First-principles data

With harmonic transition-state theory on optB88-vdW//rev-vdW-DF2, we obtain for the reaction Ni(CH2CHCH2)2* → Ni(CH2CHCH2)* + CH2CHCH2* on Ni-terminated δ-Ni2Si(100) (axes b < a < c) precovered with 6.7 CH3 per nm² (1.05 nm² of surface per periodic cell) (remark: the same calculation in rev-vdW-DF2 missed its lab check on clean surfaces' barriers; the layer rearranges into a higher form than its reference, and a lower one may exist; DFT didn't follow the whole path; may be too fast, as any rise to the separated fragments isn't counted) a log10 of the forward rate coefficient in s⁻¹ at 200 °C of -6.1, a log10 of the forward rate coefficient in s⁻¹ at 300 °C of -3.1, a log10 of the forward rate coefficient in s⁻¹ at 400 °C of -1.0 and a log₁₀ of the reaction probability per gas-surface collision at 300 °C, without blocking by the layer of -14.2.
Calculations on the B interstitial (B$_{\mathrm{i}}$) in Ta$_{2}$C in P-3m1, No. 164 (most stable configuration, B chemical potential from B$_{2}$H$_{6}$ (reactant) and H$_{2}$ (product)) with r²SCAN+rVV10 on rescaled r²SCAN geometries (remark: not checked against measurements) yield a heat of solution without zero-point correction of 0.33 eV and a zero-point-corrected dissolution energy (zero-point term from r²SCAN) of 0.02 eV.
Calculations on a surface O atom (bonded to 2 Zr, and to C of the adsorbate; level with the adsorbate-free surface's top heavy atom) beside intact adsorbed CF3COOH on clean (-111) face of ZrO$_{2}$ in the monoclinic phase (θ = 0.75 nm⁻²) with PBEsol ΔSCF on r²SCAN+rVV10 geometries (remark: its lab check passed, but had no case like this; at best metastable, as a reacted form is lower; a bond of the surface opens) yield an O 1s BE (vs. E$_{vac}$ of the adsorbate-free surface, one-point calibration to experiment) of 536.93 eV and an O 1s binding energy shift relative to the substrate peak of 1.59 eV.
With PBEsol on r²SCAN geometries, we obtain for Li diffusion by exchange with a vacancy in Nb$_{2}$N in P-31m, No. 162 (Nb-substitutional, in a pair with V_Nb, rich limits at Δμ$_{i}$ = 0 or zero vacancy formation energy, whichever is reached first, without other compounds) (remark: the same calculation in r2SCAN missed its lab check; diffusion in real samples may be far faster) a Q with thermal equilibrium vacancies (Nb-rich limit) of 6.00 eV and a Q with thermal equilibrium vacancies (N-rich limit) of 4.39 eV.
With RPBE on r²SCAN geometries, we obtain for Re on Si's site in TiSi2 in Fddd (rich limits set by the pure elements or spontaneous vacancies, ignoring other compounds) (remark: not checked against measurements) a Re impurity formation energy in the Ti-rich limit, referenced to bulk Re of 0.84 eV and a Re impurity formation energy in the Si-rich limit, referenced to bulk Re of 1.62 eV.
Calculations on Ga on As's site next to N on As's site in zinc-blende GaAs in F-43m (charge 0, Cs symmetry, local vibrational mode: the 2nd highest of 3) with r2SCAN meta-GGA (remark: the ground state's spin is unsure; a nearby empty level may soften the modes too much; another spin is lower in r2SCAN) yield a harmonic wavenumber shift Δν for ¹⁵N-for-¹⁴N substitution at the defect's nitrogen atom of -14.4 cm-1.
Calculations on S on O's site next to Y on Hf's site in monoclinic HfO2 in P21/c (charge +3, at a 3-fold site of O, C1 symmetry) with RPBE at r²SCAN's lattice (remark: the structure may be metastable in r2SCAN; may depend on the cell's size and k-points) yield a minimum S-O bond distance at the defect site of 1.669 Å.
Calculations on Be on In's site in zinc-blende InP in F-43m (charge -1, atom: P with 1 Be at 2.24 Å and 3 In at 2.56 Å, 2.2 Å from the defect) with PBEsol ΔSCF on r²SCAN geometries (remark: such values missed their lab check, which had only other elements; one k-point can split like atoms by about 0.3 eV) yield a P 2p core-level shift relative to the perfect crystal of -0.33 eV.
With LAK on r²SCAN geometries, we obtain for an In atom (bonded to 6 O; 3.34 Å from the defect) at an O vacancy holding two H (charge +2; as one H on metal and a hydroxyl; the missing O was bonded to 3 In and 1 Zn; nearest metals In at 2.1 Å, In at 2.1 Å, Zn at 2.5 Å, In at 2.6 Å and Zn at 3.2 Å) in amorphous In-Ga-Zn oxide (In:Ga:Zn = 2:1:3) (remark: such values missed their lab check, which had only other elements; a learned potential made the glass) a ¹¹⁵In NQCC (C_Q) of -100 MHz.
With HSE06 on r²SCAN geometries, we obtain for an O atom (bonded to 1 In and 2 Zn; 3.53 Å from the defect) at an O vacancy holding one H (charge -1; as H on metal; the missing O was bonded to 1 In, 1 Ga and 1 Zn; nearest metals Ga at 1.5 Å, Zn at 1.9 Å, In at 2.0 Å, Zn at 3.4 Å and Zn at 3.7 Å) in amorphous In-Ga-Zn oxide (In:Ga:Zn = 2:1:2) (remark: such values missed their lab check; a learned potential made the glass; it may ionize in a larger cell; metals trap two of the electrons, and in HSE06 such forms are almost never as stable as charge +1) a NQCC C_Q for ¹⁷O of 4.91 MHz.
With harmonic transition-state theory on r²SCAN+rVV10//rev-vdW-DF2, we obtain for the elementary step Si$_{2}$H$_{6}$* → SiH$_{3}$SiH$_{2}$* + H* on CoSi$_{2}$(111) (Si termination) with N,N'-diisopropylacetamidinate pre-adsorbed at 1.3 per nm² (1.49 nm² cell, iPr-amd: N,N'-diisopropylacetamidinate) (remark: the same calculation in rev-vdW-DF2 missed its lab check on clean surfaces' barriers) a log10 of the forward rate coefficient in s⁻¹ at 200 °C of 7.8, a log10 of the forward rate coefficient in s⁻¹ at 300 °C of 8.4, a log10 of the forward rate coefficient in s⁻¹ at 400 °C of 8.9, a log10 of the backward rate constant in site⁻¹ s⁻¹ at 300 °C and unit coverages of -1.7 and a log₁₀ of the reaction probability per gas-surface collision at 300 °C, without blocking by the layer of -4.3.
With r2SCAN meta-GGA, we obtain for an O atom (bonded to 1 In, 1 Ga and 2 Zn; 3.66 Å from the defect) at interstitial H (charge -1; as a hydroxyl; nearest metals In at 2.4 Å, In at 2.6 Å, Zn at 2.6 Å, Zn at 2.8 Å and Ga at 2.9 Å) in a-InGaZnO$_{4}$ (cooling rate 270 K/ps) (remark: such values missed their lab check; a learned potential made the glass; it may ionize in a larger cell; metals trap two of the electrons, and in HSE06 such forms are almost never as stable as charge +1; includes a lasting rearrangement of the glass) a NQCC C_Q for ¹⁷O of -2.45 MHz and an EFG asymmetry parameter η of 0.52.
Calculations on Cu_Zn substitutional defect at a 30° Shockley partial with S core in ZnS in F-43m, No. 216 (Burgers vector 1/6⟨112⟩, line along ⟨110⟩, glide plane (111), core structure: glide set, unreconstructed, one defect per 15.2 Å of line) with HSE06 on r²SCAN geometries (remark: not checked against measurements; includes the potential of a charged line, which depends on the cell) yield an ε(+1/-1) − E$_{VBM}$,bulk at the core of 1.84 eV.
Calculations on Zn$_{2}$SnO$_{4}$ (P$_{4122}$) with 25% Mo substitution for Sn (3.1×10²¹ cm⁻³) (periodic charge-neutral doping, pristine r2SCAN lattice constants, SOC not included) with HSE06 on r²SCAN geometries (remark: not checked against measurements) yield an ε̄_d(maj) − E$_{V}$ of the Mo d level in the conduction band, majority spin of 4.14 eV, a bottom of the majority-spin molybdenum d band within the conduction band above the valence-band edge of 3.91 eV, a majority-spin Mo d CB resonance, upper edge above E$_{v}$ of 4.27 eV, a fractional occupation of the majority-spin Mo d level in the CB of 0.0 % and a localization on Mo of the majority-spin Mo d level in the CB of 78 %.
Calculations on the recoil ejection of F from the surface of MgO(100), initially bare, with O swapped for 2 F at 0.7 nm⁻² (15.3 eV F recoil perpendicular to and away from the surface, site 1.86 Å below the outermost atom, 5 F–Mg surface bonds, cell area 1.41 nm², 0 K, one run) with r²SCAN molecular dynamics yield an elevation of F relative to its starting height at an elapsed time of 40.03 fs of 3.53 Å, an elevation of F relative to its starting height at an elapsed time of 48.05 fs of 4.01 Å and an elevation of F relative to its starting height at an elapsed time of 57.7 fs of 4.55 Å.
With r2SCAN meta-GGA, we obtain for Al-site Ge (GeAl) in ordered In$_{0.25}$Al$_{0.75}$As in P-43m, No. 215 (alloy with an ordered atomic arrangement) an unpaired-spin count for q = +1 of 0.0, an unpaired-spin count for q = 0 of 1 and an unpaired-spin count for q = -1 of 0.0.
With r²SCAN+rVV10 on rescaled rev-vdW-DF2 geometries, we obtain for Zn in place of one Si atom in the top plane of the Ni/Si-terminated NiSi(010) surface (axes b < a < c) (remark: the same calculation in rev-vdW-DF2 missed its lab check on pure metals) a Zn-for-Si substitution energy vs. solid zinc and silicon of 0.24 eV and an E$_{seg}$ (vs. equivalent site 5.0 Å deep, negative when this site is preferred) of -0.46 eV.
With r2SCAN meta-GGA, we obtain for Co replacing Cu at the coincident-site interface formed by Al-terminated θ-CuAl$_{2}$(001) and Ta-terminated WC-type TaN(0001) (A = 1.08 nm² per solute, coincidence lattice of 3:15 surface meshes, azimuthal rotation 15°, TaN strained by 0.1% and -3.7%) (remark: not checked against measurements; an idealized interface, with no sites tried inside the TaN) a minimum segregation energy over all sites, relative to a substitutional site in bulk CuAl$_{2}$ (negative if bound) of -0.39 eV.
Calculations on Al on Si's site next to Al on Si's site in Si2N2O in Cmc21 (charge 0, C1 symmetry) with PBEsol at r²SCAN's lattice yield an Al–O bond length at the defect of 1.707 Å.
Calculations on Hf on Al's site next to Sc on Al's site in wurtzite AlN in P63mc (charge -1, spin 1, about Cs symmetry, nucleus: Al with 4 N at 1.84 to 1.89 Å, 3.24 Å from the atom with the most spin, mean of 2 alike) with r²SCAN on HSE06 geometries (remark: the isotropic part lacks core polarization) yield an isotropic ²⁷Al HFCC of 16.3 MHz and a ²⁷Al anisotropic hyperfine constant b (A∥ = a + 2b) of 0.90 MHz.
Calculations on the reactant complex of the gas-phase protolysis SiH(N(CH3)2)(OH)2 + H2O → Si(N(CH3)2)(OH)3 + H2 (total electron spin 0) with PW6B95-D3(BJ)//ωB97X-D3(BJ) (remark: not checked against measurements) yield a 298 K enthalpy referenced to the isolated reactants of -27.0 kJ/mol.
With ωB97M-V/SMD//B3LYP-D4, we obtain for aqueous HF$_{2}$⁻ etching of the Si–Si bond in Si(NH$_{2}$)$_{3}$-SiH$_{3}$, a cluster model of Si-rich nitride (with 3 extra explicit water molecules and 1 M etchant, via an associative route) (remark: this method missed its lab check) an electronic energy of the third intermediate, bond-cleaved species carrying a new group on the central atom, measured from the separated reactants of -116.2 kJ/mol, an electronic energy ΔE of transition state 4 (H transfer) with respect to the free reactants of -73.1 kJ/mol and a product complex (PC) electronic energy relative to infinitely separated reactants of -207.5 kJ/mol.
With LAK with a full core hole on r²SCAN geometries, we obtain for an O atom (neighbours Ga at 1.84 Å (which has 4 O), In at 2.02 Å (6 O), In at 2.10 Å (6 O); 2.98 Å from the defect) at an O vacancy (charge 0; the missing O was bonded to 2 Ga and 1 Zn; nearest metals Ga at 1.5 Å, Ga at 1.7 Å, Zn at 2.1 Å, Ga at 3.2 Å and In at 3.5 Å) in amorphous oxide with a metal composition of In:Ga:Zn = 10:1:1 (broadening of 1 eV, energy axis shifted so the ZnO peak matches experiment) (remark: not checked against measurements; a learned potential made the glass; it may ionize in a larger cell) an O K-edge absorption cross section at the 1st of 2 peaks of 0.97 Mb and a σ$_{peak}$ (O K-edge, 2nd of 2 peaks) of 0.87 Mb.
Calculations on Si- and Sn-codoped o-HfO$_{2}$ (Pca2₁), Si at 6.25% and Sn at 6.25% of the cation sublattice (stress-free, one Hf$_{28}$Si$_{2}$Sn$_{2}$O$_{64}$ SQS, monodomain, 1 = long axis, 3 = polarization direction with fluorite as the nonpolar reference) with DFT (PBEsol) (remark: not checked against measurements; the polar phase is strongly distorted) yield a d33,f (clamped film, along c) of -8.55 pm/V.
With RPBE on r²SCAN geometries, we obtain for the recoil ejection of Si from the surface of clean β-Si$_{3}$N$_{4}$ (0001) surface after reconstruction (T = 0 K, cell area A = 1.50 nm², outward recoil ⊥ surface, Si bound to 4 substrate N atoms, height −0.61 Å relative to the topmost atom) (remark: not checked against measurements) an unrelaxed removal energy of neutral Si (all atoms fixed) of 13.43 eV.
Calculations on the C–O complex (CB–ON) in BN in F-43m, No. 216 (ground-state structure at each charge state q) with HSE06 hybrid DFT (remark: a charge isn't stable at this strain; not checked against measurements) yield a thermodynamic transition level ε(0/-1) relative to the valence band maximum at a hydrostatic volumetric strain of -1.5% of 5.925 eV and a (0/-1) transition level above the valence band maximum under -2% biaxial (001) in-plane strain, for the lowest-energy orientation of 5.581 eV.
With PBEsol on r²SCAN+rVV10 geometries, we obtain for a short-circuited RuAl(001)/Ga$_{0.67}$Sc$_{0.33}$N(0001)/RuAl(001) capacitor with a wurtzite film and Ru-terminated electrodes (N = 8 cation planes, zigzag-chain ordering of the minority cation, RuAl (CsCl type) strained to the film, monodomain) (remark: the same calculation in HSE06 missed its lab check; an interface reacted) an electron Schottky barrier height with polarization pointing away from the interface of 1.47 eV, a Φ$_{n}$ (P pointing toward the interface) of 0.95 eV, a hole barrier height for polarization directed away from the interface of 1.56 eV and a hole SBH at the interface on the head side of the polarization vector of 2.08 eV.
With HSE06 hybrid DFT, we obtain for Ga-site Au (AuGa) in beta-Ga$_{2}$O$_{3}$ (charge -1, spin 1/2, on the Ga site with 6 O at a mean 2.00 Å, about C1 symmetry, nucleus: O with 2 Ga at 1.80 Å and 1 Au at 2.09 Å, 2.09 Å from the atom with the most spin) a p-orbital spin population in the atom's PAW sphere of 0.063 electrons.
With DD-PBE0 on HSE06 geometries, we obtain for bismuth on the aluminum site in α-Al2O3 in R-3c, #167 (charge +1, spin 1/2, about C3 symmetry, nucleus: Al with 6 O at 1.84 to 1.98 Å, 3.23 Å from the atom with the most spin, mean of 3 alike) (remark: the isotropic part lacks core polarization) an isotropic ²⁷Al HFCC of -5.19 MHz and a ²⁷Al anisotropic hyperfine constant b (A∥ = a + 2b) of 0.42 MHz.
With ωB97X-D3(BJ), we obtain for the post-reaction complex of the ligand exchange WH$_{2}$F$_{4}$ + AlH$_{3}$ → WH$_{3}$F$_{3}$ + AlH$_{2}$F in the gas phase (total electron spin 0) a separation of the aluminum and fluorine atoms between which the reaction forms a bond of 1.81 Å and a Mayer bond index of the Al-F bond that the reaction creates of 0.62.
With HSE06 on r²SCAN geometries, we obtain for an O atom (bonded to 1 In and 2 Ga; 3.80 Å from the defect) at an O vacancy (charge +2; the missing O was bonded to 1 In, 1 Ga and 1 Zn; nearest metals Zn at 1.7 Å, Ga at 1.9 Å, In at 2.3 Å, Ga at 3.5 Å and Ga at 3.8 Å) in amorphous oxide with a metal composition of In:Ga:Zn = 2:3:1 (remark: such values missed their lab check; a learned potential made the glass; the sign means little, as η is near 1) a NQCC C_Q for ¹⁷O of -5.66 MHz.
With TASK on r²SCAN geometries, we obtain for AlP (F-43m) at a substitutional Ge doping level of 7.6×10²⁰ cm⁻³ (Al-site dopant fraction x = 3.12%) (periodic charge-neutral doping, pristine r2SCAN lattice constants, SOC not included) (remark: not checked against measurements; dopant states pin the Fermi level, so the carrier count is an estimate) a valence-band shift ΔE$_{v}$ relative to the undoped crystal, aligned at the host cores of -0.018 eV, a Bloch character retained by the valence band edge of 100 %, a VBM weight on Ge of 0.5 %, a VBM spin splitting (minority − majority) of 0.012 eV, a change in CBM energy due to doping, with the host atom cores as reference of -0.037 eV and a Bloch character retained by the conduction band edge of 99 %.